When gadolinium hexaboride (space group Pm-3m) is calculated with PET-OMat-S (machine-learned potential), the lowest zone-centre optic mode frequency (negative when imaginary) is 61.07 cm^-1.
We ran r²SCAN+D3(BJ) on ZrHfSe2Te2 (space group P2/m) (cell parameters taken from ZrTiSe2Te2) and found that its lowest zone-centre optic mode frequency (negative when imaginary) is 54.45 cm^-1.
When L12 PtPd3 is calculated with BEEF-vdW, the lowest zone-centre optic mode frequency (negative when imaginary) is 125.2 cm^-1.
When Sc2GeSe (space group P6_3/mmc) (cell parameters taken from Sc2GeTe) is calculated with r²SCAN, the lowest zone-centre optic mode frequency (negative when imaginary) is 53.68 cm^-1.
We ran PET-OMat-S+D3(BJ) (machine-learned potential) on silicon tetrafluoride (space group I-43m) and found that its lowest zone-centre optic mode frequency (negative when imaginary) is 104.0 cm^-1.
We ran PBEsol on In2AlGaP3As (space group Cm) and found that its lowest zone-centre optic mode frequency (negative when imaginary) is 60.73 cm^-1.
When Mo2Fe (space group P-3m1) (at p = 2.5 GPa) is calculated with PBEsol, the lowest zone-centre optic mode frequency (negative when imaginary) is 135.9 cm^-1.
When CuAl2-type Ta2Ni (space group I4/mcm) (+3% biaxial strain in the (001) plane, other dimensions held) is calculated with PET-MAD-S 1.6 (machine-learned potential), the lowest zone-centre optic mode frequency (negative when imaginary) is 90.17 cm^-1.
When Mn2FeCoAl8 (space group I4/mmm) is calculated with PET-OMat-S (machine-learned potential), the lowest zone-centre optic mode frequency (negative when imaginary) is 145.6 cm^-1.
We ran r²SCAN on RbCuSeTe2 (space group C2/c) and found that its lowest zone-centre optic mode frequency (negative when imaginary) is -27.77 cm^-1.
When ZrIn2Al (space group I4/mmm) is calculated with PBEsol, the lowest zone-centre optic mode frequency (negative when imaginary) is 94.84 cm^-1, the phonon-limited basal-plane resistivity at 300 K is 11.55 μΩ·cm, the phonon contribution to the c-axis resistivity at 300 K is 11.99 μΩ·cm, the EPC constant λ is 0.195 and the electron mean free path at 300 K is 15.75 nm.
When Zr2HfIn3 (space group P4/mmm) is calculated with PBEsol, the lowest zone-centre optic mode frequency (negative when imaginary) is 67.89 cm^-1, the phonon-limited basal-plane resistivity at 300 K is 12.19 μΩ·cm, the phonon contribution to the c-axis resistivity at 300 K is 34.98 μΩ·cm, the EPC constant λ is 0.339 and the electron mean free path at 300 K is 8.098 nm.
We ran PBEsol on KTaN2 (space group I-42d) and found that its lowest zone-centre optic mode frequency (negative when imaginary) is 79.38 cm^-1, its relative permittivity ε_r (electronic contribution, averaged over directions) is 5.634, its lattice thermal conductivity at 300 K, averaged over x, y and z is 2.347 W m⁻¹ K⁻¹, its κ_L perpendicular to c at 300 K is 2.553 W m⁻¹ K⁻¹, its lattice thermal conductivity parallel to c (300 K) is 1.935 W m⁻¹ K⁻¹ and its κ_l,avg (300 K, no isotope scattering) is 2.351 W m⁻¹ K⁻¹.
We ran r²SCAN on SrCaOTe (space group P6_3mc) and found that its lowest zone-centre optic mode frequency (negative when imaginary) is 47.36 cm^-1, its relative permittivity ε_r (electronic contribution, averaged over directions) is 4.314 and its direction-averaged n(0) is 2.077.
We ran PBEsol on FrRb3I4 (space group Cmmm) and found that its lowest zone-centre optic mode frequency (negative when imaginary) is 20.48 cm^-1, its relative permittivity ε_r (electronic contribution, averaged over directions) is 2.898 and its direction-averaged n(0) is 1.702.
When MnV3P2 (space group I4mm) is calculated with PET-OMat-S (machine-learned potential), the lowest zone-centre optic mode frequency (negative when imaginary) is 133.4 cm^-1.
We ran LDA on BeZn3S4 (space group P-43m) (uniaxial [001] strain of +1.6%, laterally clamped) and found that its lowest zone-centre optic mode frequency (negative when imaginary) is 97.08 cm^-1, its relative permittivity ε_r (electronic contribution, averaged over directions) is 5.980, its direction-averaged n(0) is 2.445 and its birefringence n_∥ − n_⊥ relative to the optic axis is 0.013.
When Mn2GaSi (space group P4/mmm) (cell parameters taken from Mn2AlSi) is calculated with PET-OMat-S (machine-learned potential), the lowest zone-centre optic mode frequency (negative when imaginary) is 157.4 cm^-1.
When indium niobate (space group Cmcm) is calculated with r²SCAN, the lowest zone-centre optic mode frequency (negative when imaginary) is 110.9 cm^-1, the lattice thermal conductivity at 300 K, averaged over x, y and z is 10.06 W m⁻¹ K⁻¹ and the κ_l,avg (300 K, no isotope scattering) is 10.07 W m⁻¹ K⁻¹.
When Ga2NP (space group R3m) (+3% biaxial strain in (0001), no Poisson relaxation) is calculated with r²SCAN, the lowest zone-centre optic mode frequency (negative when imaginary) is 73.45 cm^-1.
When SnTaNbO6 (space group Cm) (+1% biaxial strain in (001), no Poisson relaxation) is calculated with r²SCAN, the lowest zone-centre optic mode frequency (negative when imaginary) is -74.51 cm^-1.
We ran HSE06 on LaBiSc2O6 (space group R3) and found that its lowest zone-centre optic mode frequency (negative when imaginary) is 82.20 cm^-1.
We ran r²SCAN on Pb4CGe3 (space group Amm2) and found that its lowest zone-centre optic mode frequency (negative when imaginary) is 26.65 cm^-1.
When C15 Laves phase TaV2 ((111) plane strained biaxially by +0.8%) is calculated with PET-MAD-S 1.6 (machine-learned potential), the lowest zone-centre optic mode frequency (negative when imaginary) is 143.3 cm^-1.
We ran HSE06 on Sc3As2 (space group R-3m) and found that its lowest zone-centre optic mode frequency (negative when imaginary) is 99.68 cm^-1.
When tantalum arsenide (space group I4_1md) (uniaxial strain ε = +0.5% along [001]) is calculated with SOGGA11, the lowest zone-centre optic mode frequency (negative when imaginary) is 115.4 cm^-1.
When CsRhSe2 (space group P-3m1) is calculated with PBEsol, the lowest zone-centre optic mode frequency (negative when imaginary) is 54.46 cm^-1.
We ran PET-MAD-S 1.6+D3(BJ) (machine-learned potential) on YIn2Ga2N5 (space group Imm2) and found that its lowest zone-centre optic mode frequency (negative when imaginary) is 76.89 cm^-1, its lattice thermal conductivity at 300 K, averaged over x, y and z is 40.65 W m⁻¹ K⁻¹ and its κ_l,avg (300 K, no isotope scattering) is 41.84 W m⁻¹ K⁻¹.
When LuAgZn2 (space group Fm-3m) is calculated with PET-OMat-S (machine-learned potential), the lowest zone-centre optic mode frequency (negative when imaginary) is 91.21 cm^-1.
When ZrTiAg (space group P4/mmm) is calculated with PBEsol, the lowest zone-centre optic mode frequency (negative when imaginary) is 80.88 cm^-1, the phonon-limited basal-plane resistivity at 300 K is 46.59 μΩ·cm, the phonon contribution to the c-axis resistivity at 300 K is 32.67 μΩ·cm, the EPC constant λ is 0.436 and the electron mean free path at 300 K is 4.869 nm.
We ran MACE-MPA-0 (machine-learned potential) on Ba3Ca2SnS6 (space group C2) and found that its lowest zone-centre optic mode frequency (negative when imaginary) is 51.90 cm^-1.
When CaVZnF6 (space group P312) ((0001) plane strained biaxially by +2.4%) is calculated with HSE06, the lowest zone-centre optic mode frequency (negative when imaginary) is 120.7 cm^-1.